Computed values

Crystal  Symmetry  System  Theory  Remark  Result
ZnF2(110) slab  -  reaction Zn(NMe2)* + F* + HNMe2(g) → Zn(NMe2)2* + HF(g) at a top Zn atom (originally bonded to 5 F), 1.65 nm² cell  RPBE//r2SCAN+rVV10  not checked against measurements; a state may be metastable  reaction energy of the ligand's uptake 0.51 eV
wurtzite gallium nitride  P6_3mc  B–N defect pair (B_Ga–N_i), charge +1, spin 1, about Cs symmetry, nucleus: Ga with 4 N at 1.93 to 1.96 Å, 4.27 Å from the atom with the most spin, mean of 2 alike  r2SCAN on HSE06 geometries  -  quadrupole coupling eQVzz/h of ⁶⁹Ga 6.86 MHz; net spin on the atom (in its Voronoi cell) 0.008 electrons
bare Co(0001)  -  ordered monolayer of the amine C12H27N (R-NH2 → RNH2*, R = dodecyl)  BEEF-vdW on rev-vdW-DF2 geometries  this kind of calculation missed its lab check  packing density with the lowest energy per molecule (out of 3.81, 4.76 and 5.44) 4.76 molecules/nm²
clean Ru(0001) surface  -  reaction Hf(OtBu)4 → Hf(OtBu)3* + OtBu* (Hf(OtBu)4 = tetrakis(tert-butoxo)hafnium) at a full inhibitor layer of aniline (bound by aniline → C6H6N* + ½ H2; 1.9 per nm²), less one molecule per cell,, 1.57 nm² cell  optB88-vdW//r2SCAN+rVV10  not checked against measurements  transition-state energy (relative to the separated reactants) -0.91 eV; activation barrier (from the adsorbed state) 0.60 eV; shift of the transition-state energy by the inhibitor (inhibited less uninhibited surface, each at its best site) 1.02 eV; reaction energy (from the separated reactants to the adsorbed products) -1.55 eV
the gas-phase reaction CH3CH2OH + Si(OCH3)(OSiH3)3 → Si(OH)(OSiH3)3 + CH3CH2OCH3  -  second reactant: a molecular model of a methoxy group; surface modeled: silica  transition-state theory with Eckart tunneling on ωB97M-V//ωB97X-D3(BJ)  not checked against measurements  log10 of the reaction probability per collision (100 °C, high-pressure limit) -44.1; log10 of the reaction probability per collision (200 °C, high-pressure limit) -36.1; log10 of the reaction probability per collision (300 °C, high-pressure limit) -30.9; log10 of the reaction probability per collision (400 °C, high-pressure limit) -27.1
gas-phase reaction Al(CH3CH(CH3)O)(N(CH3)2)2 → Al(CH3CH(CH2)O)(N(CH3)2) + HN(CH3)2  -  -  RPBE//PBE0-D3(BJ)  the same calculation in ωB97M-V missed its lab check on main-group barriers  activation enthalpy at 298 K (one step) 147.6 kJ/mol
CH2CHCH2* + O* -> CH2CHCH* + OH* on Mo (110)  -  -  RPBE//rev-vdW-DF2  -  activation barrier from the separately adsorbed reactants 1.41 eV
gas-phase dissociative electron attachment e⁻ + ZrCl2(OEt) → ZrCl(OEt) + Cl⁻  -  -  r2SCAN-D4//ωB97X-D3(BJ)  not checked against measurements; a ground state's spin is unsure  thermochemical threshold energy at 0 K 1.82 eV
NH2 adsorbed on hydroxylated monoclinic HfO2(-111), with 2.3 terminal OH, 2.3 bridging OH and 2.3 H2O per nm²  -  coverage 0.76 per nm², intact  ωB97M-V//r2SCAN+rVV10  not checked against measurements  adsorption energy (negative if bound) -0.93 eV
cassiterite (tin dioxide)  -  Zn–H defect pair (Zn_Sn–H_i), charge -1, atom: O with 2 Sn at 2.00 to 2.01 Å and 1 Zn at 2.14 Å, 2.1 Å from the defect  r2SCAN ΔSCF  such values missed their lab check  core-level O 1s binding-energy shift (relative to the perfect crystal) -1.22 eV; initial-state part of the O 1s shift (relative to the perfect crystal) -1.19 eV; final-state (screening) part of the O 1s shift (relative to the perfect crystal) -0.03 eV
C segregant at the Ti-terminated Cu(111)/TiN(111) coincidence interface  -  substituting for Cu 0.2 Å from the interface plane, one solute atom per 0.66 nm², matched at 4:3 surface cells, rotated by 30°, TiN strained by -2.4% and -2.4%  r²SCAN  not checked against measurements; an idealized interface, with no sites tried inside the TiN  segregation energy from an interstitial site in bulk Cu (negative if bound) -1.12 eV
B in place of one Ti atom 2.2 Å below the TiN(100) surface  -  B relaxes off the site  RPBE on rescaled rev-vdW-DF2 geometries  the same calculation in rev-vdW-DF2 missed its lab check on pure metals; run without spin, though it may be magnetic  substitution energy (B taken from gaseous BH3 minus 3/2 H2, Ti returned to solid Ti) 3.08 eV
layered hexagonal AlN alloyed with Sc (37.5% of the cation sublattice), flat layers imposed  -  stress-free, one quasi-random Al30Sc18N48 cell  DFT-LDA  not checked against measurements  energy relative to the wurtzite phase 11.7 meV per formula unit
the reaction CH3NH2* → CH3NH* + H* on Si-terminated IrSi(011) (axes b < a < c)  -  -  rev-vdW-DF2  not checked against measurements  reaction energy (each species adsorbed separately) 0.10 eV
Cl-substituted hydroxylated MgO(111) (13.1 bridging OH/nm² before substitution, 9.8 OH/nm² replaced)  -  removal of one surface atom as MgCl2(g), 0.92 nm² cell  HSE06//r2SCAN+rVV10  not checked against measurements; a rebuilt layer, which a real surface needn't reach; an upper bound; this coverage is unstable against its neighbours, or a lower structure was missed  removal energy (at the easiest site found, with any ligands taken from the surface) 1.76 eV
H2SO4 attack on a Si(OSiH3)2(OH)-OSiH3 cluster representing SiO2 with Si–O bond rupture in aqueous medium  -  3 further explicit waters, etchant at 1 mol/L, its parts already together, associative path  LC-ωPBE-D3(BJ)/SMD//B3LYP-D4  this method missed its lab check; in ωB97M-V/SMD it lies below a neighboring minimum, so is no barrier from that side  Gibbs energy of the second transition state relative to the separated reactants (Si-O breaks, 25 °C) 69.1 kJ/mol
TiO2 in the rutile structure with Sn occupying 1 of the Ti sites in 8 formula units  -  (110) film at +2% biaxial strain, space group Cm, the ideal rutile cell's axes a ≤ b  GGA-PBEsol  not checked against measurements; the cell is polar, so this may be a frozen ferroelectric's response; undoped rutile TiO2 comes out much too soft; includes local shifts around the defects  ionic polarization from formal charges 11.6 μC/cm²
amorphous Ga2O3 (a-Ga2O3)  -  Ga atom (bonded to 4 O; 2.86 Å from the defect) at an O vacancy holding two H (charge 0; as two H on metals; the missing O was bonded to 3 Ga; nearest metals Ga at 1.7 Å, Ga at 1.9 Å, Ga at 2.1 Å, Ga at 2.9 Å and Ga at 3.2 Å)  r²SCAN  such values missed their lab check; a learned potential made the glass  quadrupole coupling C_Q of ⁷¹Ga 25.7 MHz; field-gradient asymmetry η 0.50
tantalum nitride  P-6m2  vacancy-mediated Al diffusion, on Ta's site, paired with a vacancy of Ta  HSE06 on r2SCAN geometries  not checked against measurements; a structure wasn't relaxed in its final electronic state; a hybrid on so coarse a k-mesh is unreliable in a metal; activation energies built on it missed their lab check  migration barrier (within the (001) plane) 3.40 eV
gas-phase elimination of an atomic iodine anion from MoO2ClI⁻ to leave MoO2Cl  -  -  ωB97M-V//ωB97X-D3(BJ)  not checked against measurements  dissociation energy at 0 K 2.66 eV
a-GaZnO (Ga:Zn = 1:5)  -  78 O atoms, defect-free, quenched sample 1  LAK on r2SCAN geometries  such values missed their lab check; a learned potential made the glass  mean size of the quadrupole coupling C_Q of ¹⁷O (over all) 2.81 MHz; mean size of the quadrupole coupling C_Q of ¹⁷O (over the 24 bonded to 3 metals) 4.18 MHz; mean size of the quadrupole coupling C_Q of ¹⁷O (over the 53 bonded to 4 metals) 2.21 MHz
vacant O site in amorphous In–Ga–Zn oxide (In:Ga:Zn = 2:1:1)  -  171-atom sample no. 3  HSE06 + transition-state theory with r2SCAN prefactors  a learned potential made the glass; not checked against measurements  log10 of the defect's diffusivity in cm²/s (at 100 °C, Fermi level at the conduction band minimum, with trapping at charge 0) -17.7; log10 of the defect's diffusivity in cm²/s (at 200 °C, Fermi level at the conduction band minimum, with trapping at charge 0) -14.0; log10 of the defect's diffusivity in cm²/s (at 300 °C, Fermi level at the conduction band minimum, with trapping at charge 0) -11.6; log10 of the defect's diffusivity in cm²/s (at 400 °C, Fermi level at the conduction band minimum, with trapping at charge 0) -9.9
amorphous InGaZnO4 (a-InGaZnO4)  -  O atom (neighbours Ga at 1.81 Å (which has 4 O), Ga at 1.82 Å (4 O), Zn at 1.96 Å (4 O)), defect-free, quenched sample 3, 1 eV broadening, energy scale calibrated to ZnO's measured peak  r2SCAN with half a core hole  not checked against measurements; a learned potential made the glass  peak cross-section of the O K-edge absorption (1st of 2 peaks) 1.07 Mb; peak cross-section of the O K-edge absorption (2nd of 2 peaks) 1.16 Mb
wurtzite aluminum nitride  -  B interstitial defect, charge +1, no free-carrier scattering, 1e20 defects/cm³, averaged over directions  PBEsol (partly with r2SCAN force constants) + T-matrix and Boltzmann transport  the same calculation in r2SCAN missed its lab check on dopants that give free carriers; the defect's scattering is probably a little low  reduction of the lattice thermal conductivity at 300 K 54 %; added thermal resistivity at 300 K 3.8 m K/kW
the gas-phase ion-pair formation e⁻ + Ga(allyl)Me → GaMe⁺ + allyl⁻ + e⁻  -  -  CCSD(T)//ωB97X-D3(BJ)  not checked against measurements  thermochemical threshold energy at 0 K 8.20 eV
α-cristobalite SiO2(101) with 4.9 single silanols per nm²  -  band of the Si-O stretch of OH bonded to Si (mixed with the motion of the slab's own bonds; bend of OH bonded to Si; the higher in wavenumber of 2 such; one mode per cell) at the reacting site after the step O-H* + HfCl4 → O-HfCl3* + HCl, 1.6 nm² cell  GGA-PBEsol  not checked against measurements; the product may have lower forms  infrared intensity (per cell, field normal to the surface) 3.0 km/mol
the gas-phase dissociation SiMe2(SMe) → SiMe2 + SMe  -  -  CCSD(T)//ωB97X-D3(BJ)  not checked against measurements  bond dissociation energy at 0 K 2.66 eV
product complex of the gas-phase reaction HfCp2Cl2 + SiF(OH)(OSiH3)2 → Hf(OSiF(OSiH3)2)CpCl2 + CpH  -  singlet; second reactant: a molecular model of a silanol beside a fluoride; surface modeled: silica  ωB97X-D3(BJ)  -  H-C distance (bond that the reaction forms) 1.10 Å; H-C Mayer bond order (bond that the reaction forms) 0.91
gas-phase dissociative ionization e⁻ + BMe3(OH2) → BMe2(OH2)⁺ + CH3 + 2 e⁻  -  -  PBE0-D3(BJ)//ωB97X-D3(BJ)  not checked against measurements  thermochemical threshold energy at 0 K 8.77 eV
face-centered cubic iridium  -  Ta–vacancy pair (Ta_Ir–V_Ir), in the lowest form on its migration path  GGA-PBEsol  a rival form or path lies close; this method missed its lab check  relaxation volume -2.5 Å³
diamond cubic silicon  -  Ge–Cu defect pair (Ge_Si–Cu_i), charge +1, atom: Ge with 4 Si at 2.39 to 2.44 Å and 1 Cu at 2.78 Å, part of the defect  PBEsol ΔSCF on r2SCAN geometries  such values missed their lab check; one k-point can split like atoms by about 0.3 eV  core-level Ge 2p binding-energy shift (relative to Ge on Si's site at charge 0) 0.39 eV
hydroxylated monoclinic ZrO2(-111) with 4.5 bridging OH nm⁻²  -  bis(ethylcyclopentadienyl)ruthenium adsorbed on a full inhibitor layer of 3-hexyne (bound by hexyne + H* → C6H11*; 3.0 per nm²), 1.33 nm² cell  HSE06-D3(BJ)//r2SCAN+rVV10  not checked against measurements  molecular adsorption energy (negative if bound) -0.69 eV